Calculated properties

Calculations on Rb₂CsScF₆ in I4/m, No. 87 (under biaxial strain of -1.2% in the (110) plane) with DFT-PBEsol yield a me* of 0.51 m0.

Calculations on Se₂S in C2, No. 5 (under biaxial strain of -2% in the (001) plane) with PBE+D3(BJ) yield an atomic volume of 23 Å3/atom.

Calculations on Pb₂SnTiO₆ in P4mm, No. 99 (under biaxial strain of -1.5% in the (001) plane) with DFT-PBE yield a total energy per atom referenced to zero strain of 0.817 meV atom⁻¹.

Calculations on BaPbSn₂O₆ in Amm2, No. 38 with DFT-PBEsol (remark: without LO-TO splitting) yield a maximum zone-center phonon frequency (no LO-TO splitting) of 692 cm^-1.

Calculations on CoNi4Si10 in C2/m (-0.5% biaxial strain in the (001) plane) with DFT-PBE yield an electronic DOS in a window of about ±0.4 eV centered on the Fermi energy of 0.231 states/eV per atom, a total energy per atom referenced to zero strain of 0.490 meV atom⁻¹ and an average in-plane stress (σxx + σyy)/2 (tensile > 0) of -1.041 GPa.

Calculations on B2 TiRu in Pm3̄m, No. 221 (external pressure of 4.5 GPa) with DFT-PBE (remark: without LO-TO splitting) yield a maximum zone-center phonon frequency (no LO-TO splitting) of 228 cm^-1.

With DFT-PBE, we obtain for KCrAs₂O₇ in C2, No. 5 an atomic volume of 18 Å3/atom.

Calculations on Ba2ZrS4 in I4/mmm with DFT-PBEsol yield an atomic volume of 27 Å3/atom.

With DFT-PBE, we obtain for MgCu₂O₃ in Cmc2₁, No. 36 an enthalpy of formation of -1.1 eV/atom.

Calculations on CaAu₃ in I4/mmm, No. 139 with PET-MAD-S 1.6 (machine-learned potential) yield an enthalpy of formation of -0.6 eV/atom.

With DFT-PBEsol, we obtain for CsCaBr3 in P63/mmc (remark: without LO-TO splitting) a maximum zone-center phonon frequency (no LO-TO splitting) of 281 cm^-1.

Calculations on Be₂TeS in P4̄m2, No. 115 with GW (G0W0 from PBE) yield a calculated smallest valence-to-conduction band gap at the same k-point of 2.691 eV.

With DFT-PBEsol, we obtain for ZrCo₂ in Fd3̄m, No. 227 (in the ZrW₂ lattice) a mean NN distance of 2.835 Å and an average nearest-neighbor distance at the 6-coordinate Co site of 2.681 Å.

Calculations on InGaPBi in P3m1, No. 156 with MACE-MPA-0 (machine-learned potential) yield a lowest Γ-point phonon frequency excluding acoustic modes (imaginary reported as negative) of 45.93 cm^-1.

Calculations on Ba₃SrZr₂O₈ in Amm2, No. 38 (ε_[001] = -1.5%, uniaxial) with DFT-r2SCAN (remark: doubtful) yield a hole conductivity effective mass (directional harmonic mean) of 2.090 m0.

With DFT-r2SCAN, we obtain for ScCu2AlO4 in P-3m1 an atomic volume of 11 Å3/atom.

Calculations on gaspéite (nickel carbonate) with LAK yield a me* of 3.68 m0.

With DFT-PBE, we obtain for FeCoNi₂B₄ in Pm, No. 6 (ε_[100] = -1.2%, uniaxial) an atomic volume of 8 Å3/atom.

Calculations on InCuO in Cmme, No. 67 with SevenNet-l3i5 (machine-learned potential) (remark: doubtful: it relaxed to a cell whose proportions differ from the given one's by over 8%; without LO-TO splitting) yield a maximum zone-center phonon frequency (no LO-TO splitting) of 573 cm^-1.

With PBE0@PBE, we obtain for corundum-type In2O3 in R-3c (+1.5% uniaxial strain along [0001]) a calculated smallest valence-to-conduction band gap at the same k-point of 3.359 eV. As measured, unstrained In2O3 (bixbyite, Ia-3) has a band gap of 2.9 eV (direct).

Calculations on MgSnGe₂Sb₄ in Cm, No. 8 (ε_[010] = -1.5%, uniaxial) with MACE-MPA-0 (machine-learned potential) yield a total energy per atom referenced to zero strain of 1.306 meV atom⁻¹ and a uniaxial normal stress (compression negative) of -1.086 GPa.

With BLYP, we obtain for WSiAs in P4/nmm an electronic DOS in a window of about ±0.2 eV centered on the Fermi energy of 0.542 states/eV per atom.

With optB88-vdW, we obtain for SrCaTi₂O₆ in I4̄2m, No. 121 an atomic volume of 12 Å3/atom.

Calculations on SnGeSe₄ in P2/m, No. 10 (ε_[001] = +2%, uniaxial) with LDA (VWN) yield a calculated energy band gap of 0.0 eV.